Computed values

We ran transition-state theory on rev-vdW-DF2//r²SCAN+rVV10 on the reaction O-H* + O-VO(OiPr)2* → (O)2VO(OiPr)* + iPrOH (later ligand exchange; following O-H* + VO(OiPr)3 → O-VO(OiPr)2* + iPrOH; the grafted V is bonded to one O of the surface) on amorphous SiO<sub>2</sub> with 4.1 OH groups per square nanometer (A = 1.45 nm² per surface cell) (remark: r2SCAN+rVV10 missed its lab check on barriers; one patch of a glass that a learned potential made; the products lie above the transition state) and found that its log10 of k in 1/s for the activated step at a temperature of 100 °C is 4.5, its log10 of k in 1/s for the activated step at a temperature of 200 °C is 6.1, its log10 of k in 1/s for the activated step at a temperature of 300 °C is 7.1 and its log10 of k in 1/s for the activated step at a temperature of 400 °C is 7.8. We ran rev-vdW-DF2 on SiH<sub>4</sub>* → SiH<sub>3</sub>* + H* on Ru(0001) already carrying 6.9 × 10¹⁴ Cl adatoms/cm² (in-plane cell area 1.02 nm²) (remark: this method missed its lab check on clean surfaces' barriers) and found that its transition-state energy relative to the separately adsorbed products is 0.44 eV. We ran r²SCAN+rVV10 on the nonpolar orthorhombic Pbcn polymorph of Hf<sub>0.5</sub>Zr<sub>0.5</sub>O<sub>2</sub> at cation fractions of 3.12% Zn and 3.12% W (no applied stress, one SQS realization with cell contents Hf<sub>15</sub>Zr<sub>15</sub>ZnWO<sub>64</sub>) (remark: not checked against measurements) and found that its total energy relative to the ferroelectric orthorhombic phase (Pca21) is 67.0 meV per formula unit. We ran transition-state theory on PBEsol with r²SCAN+rVV10's prefactor on a single Nb adatom at an A step (with a square microfacet) of Ir(111) (remark: the same calculation in r2SCAN+rVV10 missed its lab check on barriers) and found that its hop frequency per pathway on the terrace at 25 °C is 5300 s⁻¹, its hop frequency per pathway on the terrace at 100 °C is 310000 s⁻¹, its hop frequency per pathway on the terrace at 250 °C is 3.2e+07 s⁻¹ and its hop frequency per pathway on the terrace at 400 °C is 4.1e+08 s⁻¹. When one impact of a neutral 25 eV Ar atom on H-saturated Si(111) (one H per top Si) after 7.8 nm⁻² of exchange, F replacing H (incident along the surface normal, aim point 0.1 Å from the topmost Si, trajectory 0.10 Å from F (1.6 Å above the top) and 0.10 Å from a top Si, T = 0 K, depth measured down from the topmost host atom (negative above)) is calculated with r²SCAN molecular dynamics (remark: one trajectory, not a mean), the E<sub>kin</sub> of the slab at 342.7 fs is 2.87 eV and the E<sub>kin</sub> of the slab at 510.7 fs is 2.13 eV. We ran rev-vdW-DF2//r²SCAN+rVV10 on the etch step (*N)SiF3 + CHF3(g) → *N(CHF2) + SiF4(g) (CHF3 breaking the last Si-N back bond; once the site has reacted with 2 HF) on β-Si<sub>3</sub>N<sub>4</sub>(0001) with NH<sub>2</sub> and NH coverages of 6.0 and 6.0 nm⁻² (simulation cell of 1.50 nm²) (remark: r2SCAN+rVV10 missed its lab check on barriers) and found that its intrinsic activation barrier (referenced to the adsorbed reactants) is 3.08 eV, its ΔE<sub>TS</sub> vs. isolated reactants is 2.75 eV, its backward barrier from the surface-bound products is 3.49 eV and its effective activation energy E<sub>a</sub>,eff (largest rise from any state to any subsequent state, desorption included) is 3.08 eV. When the point defect Ta<sub>Ge</sub> in alpha-Ge (chemical potentials referenced to the elemental phases) is calculated with HSE06 hybrid DFT (remark: an unsure finite-size correction; a hybrid suits this metal reservoir poorly; not checked against measurements), the formation energy with the Fermi level at midgap is 3.19 eV, the ground-state defect charge for E<sub>F</sub> − E<sub>V</sub> = E<sub>g</sub>/2 is -1 e, the formation energy at the VBM for charge state 0 is 3.23 eV and the formation energy at the VBM for charge state -1 is 3.57 eV. When the Ga<sub>Zr</sub>–Si<sub>Zr</sub> complex in m-ZrO<sub>2</sub> (charge -1, C1 symmetry, local vibrational mode: the 2nd highest of 3) is calculated with r2SCAN meta-GGA, the kinetic energy distribution (KED) fraction for the Si atom in the defect is 0.33, the fractional contribution to the kinetic energy of the mode from one oxygen atom located 1.65 Å from the defect silicon is 0.20, the fractional contribution to the kinetic energy of the mode from one oxygen atom located 1.67 Å from the defect silicon is 0.17, the fractional contribution to the mode's kinetic energy from the larger contributor of 2 oxygen atoms 1.66 Å from the defect's silicon is 0.15 and the KE(O)/KE(mode) for O at 1.66 Å from defect Si (lower ratio of 2 such atoms) is 0.09. We ran r2SCAN meta-GGA on dissolved Ti in WC (P-6m2) (rich limits set by the pure elements or spontaneous vacancies, ignoring other compounds) (remark: not checked against measurements) and found that its W-rich equilibrium activation enthalpy of interstitial diffusion, with its most stable site as the zero of energy is 11.35 eV and its C-rich equilibrium activation enthalpy of interstitial diffusion, with its most stable site as the zero of energy is 11.81 eV. We ran HSE06 on r²SCAN geometries on GeTe (R3m) (polar rhombohedral structure, in shear on (01-1-1) along [10-11], other stresses relaxed) (remark: the same calculation in r2SCAN missed its lab check; the functionals may not fail in the same way) and found that its theoretical shear strength estimated at the r2SCAN peak-stress strain is 1.04 GPa. We ran r²SCAN on HSE06 geometries on F on O's site next to Y on Zr's site in HfZrO4 (Pc) (polar orthorhombic phase, Hf and Zr in alternate (001) planes, charge +1, spin 1/2, on the O site with 1 Hf and 2 Zr at a mean 2.11 Å, about C1 symmetry) (remark: a lower, rearranged state exists) and found that its total spin population on the F atoms is 0.00 electrons, its total spin population on the Hf atoms is -0.03 electrons, its total spin population on the O atoms is 1.04 electrons, its total spin population on the Y atoms is 0.00 electrons and its total spin population on the Zr atoms is -0.01 electrons. We ran BEEF-vdW on rev-vdW-DF2 geometries on an ordered monolayer of the phosphonic acid C7H9O3P (R-PO(OH)2 → RPO3H* + ½ H2, R = benzyl) on clean Ni(111) (coverage 3.21 molecules nm⁻², 1 per surface cell) (remark: not checked against measurements) and found that its ΔE<sub>rxn</sub> per molecule (vs uncoated surface + gas, negative if favourable) is -1.30 eV and its work function Φ of the uncoated substrate is 5.27 eV. We ran ωB97X-D3(BJ) on gaseous TaCl4(Me-amd) (name: tetrachloro(N,N'-dimethylacetamidinato)tantalum) and found that its shortest Ta–Cl bond length (central atom to ligand) is 2.313 Å, its longest Ta(center)–Cl(ligand) distance is 2.345 Å, its shortest Ta–N bond length (central atom to ligand) is 2.116 Å, its longest Ta(center)–N(ligand) distance is 2.122 Å, its minimum bond angle θ(Cl–Ta–Cl) is 90 ° and its maximum Cl-Ta-Cl angle is 178 °. When the point defect Fe<sub>Y</sub> in cubic Y<sub>2</sub>O<sub>3</sub> (charge +1, spin 2, on the Y site with 6 O at a mean 2.28 Å, about Ci symmetry, nucleus: O with 1 Fe at 1.94 Å and 3 Y at 2.37 to 2.43 Å, 1.94 Å from the atom with the most spin, mean of 2 alike) is calculated with r²SCAN on HSE06 geometries, the eQV_zz/h at the ¹⁷O nucleus is -5.10 MHz and the local spin population from Voronoi analysis is 0.042 electrons. When the decomposition of chemisorbed or physisorbed Hf(NH<sub>2</sub>)I<sub>3</sub> to surface-bound Hf(NH<sub>2</sub>)I<sub>2</sub> and I on Hf/N-terminated HfN(100) is calculated with harmonic transition-state theory on rev-vdW-DF2 (remark: this method missed its lab check on barriers), the 200 °C forward rate constant, log10(k/s⁻¹) is 5.7, the 300 °C forward rate constant, log10(k/s⁻¹) is 6.9, the 400 °C forward rate constant, log10(k/s⁻¹) is 7.8 and the log10 k<sub>b</sub> (s⁻¹ per site, unit coverages) at 300 °C is 11.4. We ran ωB97M-V/C-PCM//B3LYP-D4 on HCl etching of the Sn-O bond of the Sn(OH)<sub>3</sub>-OZn(OH)(H<sub>2</sub>O)<sub>2</sub> cluster (model of an In, Ga, Zn or Sn oxide, e.g. IGZO or ITO) in water (1 M pre-complexed etchant, +3 explicit H2O, new metal-ligand bond forms first) (remark: this method missed its lab check; includes the metal's uptake of water; the metal may hold too few waters; forms with a further bridge, which can be much lower, were left out) and found that its reactant-complex free energy at 25 °C, referenced to the free reactants is -165.5 kJ mol⁻¹, its relative Gibbs energy of TS1 (Sn-Cl formation, 25 °C, separated reactants taken as zero) is -143.5 kJ mol⁻¹ and its relative free energy of the product complex (PC) at 25 °C, with the sum of the isolated reactants set to zero is -143.3 kJ mol⁻¹. When an O atom (bonded to C and Ti) of intact adsorbed Ti(OMe)4 on HfO<sub>2</sub>(-111) (monoclinic, hydroxylated, 2.3 terminal OH nm⁻² + 2.3 bridging OH nm⁻²) (adsorption density 0.76 nm⁻²) is calculated with HSE06 ΔSCF on r²SCAN+rVV10 geometries (remark: not checked against measurements; a bond of the surface opens), the core-level O 1s binding-energy shift (relative to O bonded to C and Ti in gaseous Ti(OMe)4) is 0.58 eV. We ran RPBE on rescaled rev-vdW-DF2 geometries on the Rh_Si defect 0.6 Å beneath the Co/Si-terminated (100) surface of CoSi (remark: the same calculation in rev-vdW-DF2 missed its lab check on pure metals; the clean slab may be magnetic) and found that its formation energy of substitutional Rh on the Si site (referenced to the elemental solids) is 1.56 eV. When Na on In's site in zinc-blende InP (F-43m) (charge -1, spin 1/2, about C3v symmetry, nucleus: P with 3 In at 2.55 to 2.56 Å and 1 Na at 2.79 Å, with the most spin) is calculated with HSE06 hybrid DFT, the local spin population from Voronoi analysis is 0.668 electrons, the atomic s spin population ρ<sub>s</sub> (PAW sphere) is 0.012 electrons and the p-orbital spin population in the atom's PAW sphere is 0.351 electrons. We ran B3LYP-D4/C-PCM on the second intermediate in the aqueous cleavage of the Si-N bond of Si(OH)3-NHSiF3 (a cluster model of silicon nitride) by water (helped by H3PO4) (3 further explicit waters, etchant at 1 mol/L, associative path; at this point: adduct) and found that its Si–N distance to the leaving group is 2.102 Å. We ran r2SCAN meta-GGA on a Zn atom (bonded to 4 O; to 5 O without the defect; 2.26 Å from the defect) at an O vacancy (charge 0; the missing O was bonded to 1 Ga and 3 Zn; nearest metals Ga at 1.4 Å, Zn at 1.6 Å, Zn at 2.2 Å, Zn at 2.3 Å and Zn at 3.2 Å) in a-GaZnO (Ga:Zn = 1:2) (remark: not checked against measurements; a learned potential made the glass; with the core hole its sign may differ) and found that its initial-state ΔBE(Zn 1s) vs. the Zn mean in the defect-free film is 0.28 eV and its ΔE<sub>B</sub>(Zn 1s, initial state) with respect to the same site in the defect-free cell is 0.44 eV. When a layer of atomic N on the Mo(100) surface (10.1 N atoms/nm²) is calculated with BEEF-vdW on rescaled rev-vdW-DF2 geometries (remark: the same calculation in rev-vdW-DF2 missed its lab check on pure metals), the integral adsorption energy per N atom relative to gaseous NH<sub>3</sub> − 3/2 H<sub>2</sub>, negative if exothermic is -0.94 eV. When oxygen vacancy in amorphous indium–germanium oxide (In:Ge atomic ratio 5:1) (electron chemical potential at the CBM, ½O<sub>2</sub> as the reservoir) is calculated with HSE06 (relaxed in HSE06) (remark: a learned potential made the glass; not checked against measurements), the standard deviation of the defect formation energy across sites (q = +2) is 0.69 eV. We ran GGA-PBEsol on rutile-phase TiO<sub>2</sub> in which, per 16 formula units, V occupies 4 of the Ti sites and 1 Ti site is left empty (stress-free C2 phase, most stable arrangement tested, ideal rutile frame with a ≤ b, single-domain state at fixed strain and 0 K) (remark: the same calculation in r2SCAN+rVV10 missed its lab check; a very soft mode makes the permittivity uncertain along one axis; functionals disagree on how polar it is; the cell is polar, so this may be a frozen ferroelectric's response; undoped rutile TiO2 comes out much too soft) and found that its avg. static dielectric constant κ is 264, its static dielectric constant ε<sub>0</sub> in the a direction is 292, its static dielectric constant along b is 292 and its ε<sub>c</sub>(0) is 208.